Calculated properties

Formula	Case	Functional	Remark	Result
clean W(110)	reaction HfCp(NMe2)3 → C11H22HfN3* + H* (by C-H scission; HfCp(NMe2)3 = (cyclopentadienyl)tris(dimethylamido)hafnium) at a full inhibitor layer of 1,3-dimethylimidazol-2-ylidene (bound by IMe → C5H7N2* + ½ H2; 3.4 per nm²), less one molecule per cell,, at a gas pressure of 10 Pa, in a 1.48 nm² simulation cell	transition-state theory on rev-vdW-DF2//r2SCAN+rVV10	not checked against measurements; assumes that the H is carried off; its electronic state is in doubt; with estimated vibrations	log10 of the net rate per site in s⁻¹, ignoring competing reactions (150 °C) -0.9; log10 of the net rate per site in s⁻¹, ignoring competing reactions (250 °C) -2.1; log10 of the net rate per site in s⁻¹, ignoring competing reactions (350 °C) -2.9
clean Ru(0001)	reaction HfCpCl3 → C5H4Cl3Hf* + H* (by C-H scission; HfCpCl3 = trichloro(cyclopentadienyl)hafnium) at a full inhibitor layer of acetylacetone (enol) (bound by Hacac → C5H7O2* + ½ H2; 2.5 per nm²), at a gas pressure of 10 Pa, in a 1.57 nm² simulation cell	transition-state theory on rev-vdW-DF2//r2SCAN+rVV10	not checked against measurements; assumes that the H is carried off; the inhibitors move aside, over an unknown barrier; with estimated vibrations	log10 of the net rate per site in s⁻¹, ignoring competing reactions (150 °C) -2.4; log10 of the net rate per site in s⁻¹, ignoring competing reactions (250 °C) -2.3; log10 of the net rate per site in s⁻¹, ignoring competing reactions (350 °C) -2.2
non-crystalline Al$_{2}$O$_{3}$ with 7.2 surface OH groups per square nanometer	reaction O-H* + MoCl5 → O-MoCl4* + HCl at a full inhibitor layer of pivalic acid (bound by tBuCOOH + OH* → C5H9O2* + H2O; 3.6 per nm²), at a gas pressure of 10 Pa, in a 1.11 nm² simulation cell	transition-state theory on r2SCAN+rVV10	not checked against measurements; from a constrained structure, not a true saddle; one patch of a glass that a learned potential made; the final products' energy is unknown; the slab has a lower form; with estimated vibrations	log10 of the net rate per site in s⁻¹, ignoring competing reactions (250 °C) -40.5; log10 of the net rate per site in s⁻¹, ignoring competing reactions (400 °C) -32.1; log10 of the net rate per site in s⁻¹, ignoring competing reactions (550 °C) -26.6
methyl-terminated amorphous SiO$_{2}$ with residual OH (2.8 Si-CH$_{3}$ and 1.4 OH per nm²), a model of SiOCH	reaction [CO2]H* + RuO4 → [CO2]ORuO2(OH)* at a full inhibitor layer of HCOOH (bound by HCOOH + OH* → CHO2* + H2O; 1.4 per nm²), at a gas pressure of 10 Pa, in a 1.45 nm² simulation cell	transition-state theory on r2SCAN+rVV10	not checked against measurements; one patch of a glass that a learned potential made; the slab may have a lower form; with estimated vibrations	log10 of the net rate per site in s⁻¹, ignoring competing reactions (150 °C) -3.2; log10 of the net rate per site in s⁻¹, ignoring competing reactions (250 °C) -2.5; log10 of the net rate per site in s⁻¹, ignoring competing reactions (350 °C) -2.0
a-Si$_{3}$N$_{4}$ with 4.3 NH$_{2}$/nm² and 4.3 NH/nm²	reaction [C5H7O2]* + RuCp2 → C5H5* + [C5H7O2]Ru(C5H5) (RuCp2 = bis(cyclopentadienyl)ruthenium) at a full inhibitor layer of acetylacetone (enol) (bound by Hacac + NH2* → C5H7O2* + NH3; 3.4 per nm²), at a gas pressure of 10 Pa, in a 1.16 nm² simulation cell	transition-state theory on ωB97M-V//r2SCAN+rVV10	not checked against measurements; from a constrained structure, not a true saddle; its edge-sharing tetrahedra may be unusually reactive; one patch of a glass that a learned potential made; the final products' energy is unknown; the slab has a lower form; with estimated vibrations	log10 of the net rate per site in s⁻¹, ignoring competing reactions (150 °C) -80.3; log10 of the net rate per site in s⁻¹, ignoring competing reactions (250 °C) -65.0; log10 of the net rate per site in s⁻¹, ignoring competing reactions (350 °C) -54.7
clean TiN(100)	reaction RuCp2 → C10H9Ru* + H* (by C-H scission, with the H going to the surface's N; RuCp2 = bis(cyclopentadienyl)ruthenium) at a full inhibitor layer of butanal (bound by butanal → C4H7O* + ½ H2; 5.6 per nm²), less one molecule per cell,, at a gas pressure of 10 Pa, in a 1.78 nm² simulation cell	transition-state theory on rev-vdW-DF2//r2SCAN+rVV10	not checked against measurements; a spectator ligand has slipped on or left its metal; an unconfirmed saddle; the product can fall back, so it assumes a further step that takes 1 s; with estimated vibrations	log10 of the net rate per site in s⁻¹, ignoring competing reactions (150 °C) -46.4; log10 of the net rate per site in s⁻¹, ignoring competing reactions (250 °C) -39.9; log10 of the net rate per site in s⁻¹, ignoring competing reactions (350 °C) -35.4
non-crystalline TiO$_{2}$ with 4.1 surface OH groups per square nanometer	reaction O-[C5H13O2Si]* + HfCl4 → O-HfCl3* + [C5H13O2Si]Cl* at a full inhibitor layer of trimethoxy(propyl)silane (bound by Si(nPr)(OMe)3 + H* → SiC5H13O2* + CH4O; 2.0 per nm²), at a gas pressure of 10 Pa, in a 1.46 nm² simulation cell	transition-state theory on rev-vdW-DF2//r2SCAN+rVV10	not checked against measurements; from a constrained structure, not a true saddle; one patch of a glass that a learned potential made; the product can fall back, so it assumes a further step that takes 1 s; the top may be a constrained point on the way into the layer; with estimated vibrations	log10 of the net rate per site in s⁻¹, ignoring competing reactions (150 °C) -9.7; log10 of the net rate per site in s⁻¹, ignoring competing reactions (250 °C) -10.6; log10 of the net rate per site in s⁻¹, ignoring competing reactions (350 °C) -11.2
amorphous HfO2 with 6.7 OH per nm²	reaction O-[C4H12NSi]* + HfCp2Cl2 → O-Hf(C5H5)2Cl* + [C4H12NSi]Cl (HfCp2Cl2 = dichlorobis(cyclopentadienyl)hafnium) at a full inhibitor layer of bis(dimethylamino)dimethylsilane (bound by SiMe2(NMe2)2 + H* → SiC4H12N* + C2H7N; 1.7 per nm²), less one molecule per cell,, 1.19 nm² cell, gas at 10 Pa	transition-state theory on HSE06-D3(BJ)//r2SCAN+rVV10	not checked against measurements; an unconfirmed saddle; one patch of a glass that a learned potential made; with estimated vibrations	log10 of the net rate per site in s⁻¹, ignoring competing reactions (150 °C) -19.5; log10 of the net rate per site in s⁻¹, ignoring competing reactions (250 °C) -13.3; log10 of the net rate per site in s⁻¹, ignoring competing reactions (350 °C) -10.5
non-crystalline Ta$_{2}$O$_{5}$ with 4.7 surface OH groups per square nanometer	reaction O-H* + MoCl5 → O-MoCl4* + HCl at a full inhibitor layer of ethanol (bound by EtOH + OH* → C2H5O* + H2O; 4.7 per nm²), less one molecule per cell,, at a gas pressure of 10 Pa, in a 1.27 nm² simulation cell	transition-state theory on HSE06-D3(BJ)//r2SCAN+rVV10	not checked against measurements; a surface atom is drawn up, over an unknown barrier; from a constrained structure, not a true saddle; one patch of a glass that a learned potential made; the slab has a lower form; the top may be a constrained point on the way into the layer; with estimated vibrations	log10 of the net rate per site in s⁻¹, ignoring competing reactions (250 °C) 1.6; log10 of the net rate per site in s⁻¹, ignoring competing reactions (400 °C) 1.3; log10 of the net rate per site in s⁻¹, ignoring competing reactions (550 °C) 1.1
OH-terminated a-MoO$_{3}$ (4.1 OH/nm²) as a model for molybdenum native oxide	reaction C3H9OSi* + H2O → C3H10OSi + OH* at a full inhibitor layer of (dimethylamino)trimethylsilane (bound by SiMe3(NMe2) + H* → SiC3H9* + C2H7N; 2.7 per nm²), at a gas pressure of 10 Pa, in a 1.46 nm² simulation cell	transition-state theory on optB88-vdW//r2SCAN+rVV10	r2SCAN+rVV10 missed its lab check on layers' densities and losses; a higher saddle may lie on the way; one patch of a glass that a learned potential made; the loss may only thin the layer	log10 of the net rate per site in s⁻¹, ignoring competing reactions (150 °C) -2.2; log10 of the net rate per site in s⁻¹, ignoring competing reactions (250 °C) -0.7; log10 of the net rate per site in s⁻¹, ignoring competing reactions (350 °C) -0.3; log10 of the net rate per site in s⁻¹, ignoring competing reactions (450 °C) -0.1
clean Mo(110)	reaction HfCp(NMe2)3 → Hf(NMe2)3* + C5H5* (HfCp(NMe2)3 = (cyclopentadienyl)tris(dimethylamido)hafnium), at a gas pressure of 10 Pa, in a 1.12 nm² simulation cell	transition-state theory on rev-vdW-DF2//r2SCAN+rVV10	this method missed its lab check on sticking probabilities; a higher saddle may lie on the way; crowded by its periodic images; the saddle covers only part of the step; with estimated vibrations	log10 of the net rate per site in s⁻¹, ignoring competing reactions (150 °C) 3.7; log10 of the net rate per site in s⁻¹, ignoring competing reactions (250 °C) 4.1; log10 of the net rate per site in s⁻¹, ignoring competing reactions (350 °C) 4.0; log10 of the net rate per site in s⁻¹, ignoring competing reactions (450 °C) 3.9
hydrogen-passivated Si$_{0.5}$Ge$_{0.5}$(100)-(2×1) surface with a single H on every dimer atom	reaction Si-H* + AsH3 → Si-AsH2* + H2, at a gas pressure of 10 Pa, in a 1.22 nm² simulation cell	transition-state theory on optB88-vdW//r2SCAN+rVV10	r2SCAN+rVV10 missed its lab check on sticking probabilities; one random arrangement of the alloy; with estimated vibrations	log10 of the net rate per site in s⁻¹, ignoring competing reactions (150 °C) -18.3; log10 of the net rate per site in s⁻¹, ignoring competing reactions (250 °C) -14.5; log10 of the net rate per site in s⁻¹, ignoring competing reactions (350 °C) -11.8; log10 of the net rate per site in s⁻¹, ignoring competing reactions (450 °C) -9.9
bare Cu(111)	reaction Hf(NEtMe)4 → C12H31HfN4* + H* (by C-H scission; Hf(NEtMe)4 = tetrakis(ethylmethylamido)hafnium) at a full inhibitor layer of ethanol (bound by EtOH → C2H5O* + ½ H2; 4.7 per nm²), 1.48 nm² cell, gas at 10 Pa	transition-state theory on optB88-vdW//r2SCAN+rVV10	not checked against measurements; an unconfirmed saddle; assumes that the H is carried off; the inhibitors move aside, over an unknown barrier; with estimated vibrations	log10 of the net rate per site in s⁻¹, ignoring competing reactions (150 °C) -13.3; log10 of the net rate per site in s⁻¹, ignoring competing reactions (250 °C) -11.6; log10 of the net rate per site in s⁻¹, ignoring competing reactions (350 °C) -10.4